Calculated properties

At the rev-vdW-DF2 level, substitutional H at a top-layer Si site of Ni/Si-terminated NiSi(111) (axes b < a < c, H sits at the side of the vacancy, whose formation is included) shows a height of H above the clean surface's top atoms of 0.48 Å, a displacement of H from the lattice site of 1.93 Å, a distance from H to the nearest Ni of 1.60 Å, a distance from H to the nearest Si of 1.66 Å, a Bader charge of H of -0.48 e and a largest displacement of a host atom of 0.42 Å.

According to rev-vdW-DF2, hydrogen incorporated at one lattice site of the aluminum plane that terminates the (001) surface of theta-phase CuAl₂ (H sits at the side of the vacancy, whose formation is included) (remark: metastable, as the impurity lies lower away from the site) has a height of H above the clean surface's top atoms of 1.08 Å, a displacement of H from the lattice site of 2.17 Å, a distance from H to the nearest Al of 1.74 Å, a Bader charge of H of -0.78 e and a largest displacement of a host atom of 0.43 Å.

At the rev-vdW-DF2 level, substitutional H on one Si site 4.4 Å below the Si-terminated C54-TiSi₂(111) surface (axes a < b < c, H sits at the side of the vacancy, whose formation is included) (remark: the clean surface is partly reconstructed) shows a height of H above the clean surface's top atoms of -5.09 Å, a displacement of H from the lattice site of 1.17 Å, a distance from H to the nearest Ti of 1.90 Å, a distance from H to the nearest Si of 1.95 Å, a Bader charge of H of -0.47 e and a largest displacement of a host atom of 0.30 Å.

At the rev-vdW-DF2 level, the transition state for diffusion of H into the Si-terminated tetragonal MoSi2(112) surface (1.2 H/nm², most stable subsurface site at depth ≤ 2.15 Å ↔ most stable site at depth 2.15–4.3 Å) shows a height of H above the clean surface's top atoms of -3.18 Å, a distance from H to the nearest Mo of 1.74 Å, a distance from H to the nearest Si of 1.76 Å and a Bader charge of H of -0.55 e.

At the rev-vdW-DF2 level, the transition state for diffusion of H into the Al-terminated Al3Ta(110) surface (1.4 H atoms/nm², between its most stable site up to 2.15 Å deep and that 2.15 to 4.3 Å deep) shows a height of H above the clean surface's top atoms of -1.68 Å, a distance from H to the nearest Al of 1.78 Å, a distance from H to the nearest Ta of 1.86 Å and a Bader charge of H of -1.04 e.

At the rev-vdW-DF2 level, H in a subsurface interstitial site of stepped Mo(321) (weakest-bound H at 10.8 atoms/nm² (6/cell), most stable site at 2.15–4.3 Å depth, others still adsorbed) shows a height of H above the clean surface's top atoms of -4.85 Å, a distance from H to the nearest Mo of 1.84 Å, a distance from H to the nearest other H of the layer of 6.09 Å and a Bader charge of H of -0.48 e.

At the rev-vdW-DF2 level, the transition state for diffusion of H into the Ru/Si-terminated CsCl-type RuSi(110) surface (1.4 H atoms/nm², between its most stable site up to 2.15 Å deep and that 2.15 to 4.3 Å deep) shows a height of H above the clean surface's top atoms of -2.22 Å, a distance from H to the nearest Ru of 1.68 Å, a distance from H to the nearest Si of 1.77 Å and a Bader charge of H of -0.36 e.

According to rev-vdW-DF2, subsurface interstitial H under the Si-terminated MnP-type RhSi(011) surface (axes b < a < c, 1.3 H atoms/nm², most stable site up to 2.15 Å deep) has a height of H above the clean surface's top atoms of -2.45 Å, a distance from H to the nearest Rh of 1.81 Å, a distance from H to the nearest Si of 2.24 Å and a Bader charge of H of -0.07 e.

According to rev-vdW-DF2, H at a subsurface interstitial site of the Al/Rh-terminated RhAl(110) surface (areal hydrogen concentration 1.3 nm⁻², lowest-energy configuration with the atom 2.15–4.3 Å below the surface) has a height of H above the clean surface's top atoms of -2.98 Å, a distance from H to the nearest Rh of 1.64 Å, a distance from H to the nearest Al of 1.95 Å and a Bader charge of H of -0.38 e.

At the rev-vdW-DF2 level, subsurface interstitial H under the Si-terminated PtSi(011) surface (axes b < a < c, 1.3 H atoms/nm², most stable site 2.37 to 4.73 Å deep) shows a height of H above the clean surface's top atoms of -5.51 Å, a distance from H to the nearest Pt of 1.73 Å, a distance from H to the nearest Si of 2.08 Å and a Bader charge of H of -0.09 e.

At the rev-vdW-DF2 level, atomic H on the Sc-terminated ScSi(010) surface (axes c < a < b, 1.7 H atoms/nm², most stable site) shows a height of H above the clean surface's top atoms of 1.37 Å, a distance from H to the nearest Sc of 2.07 Å and a Bader charge of H of -0.62 e.

At the rev-vdW-DF2 level, the transition state for diffusion of H into the ferromagnetic Ni(111) surface (2.1 H atoms/nm², between its most stable site up to 2.15 Å deep and that 2.15 to 4.3 Å deep) shows a height of H above the clean surface's top atoms of -1.91 Å, a distance from H to the nearest Ni of 1.54 Å, a Bader charge of H of -0.18 e and a change in the slab's magnetic moment of -0.8 μB.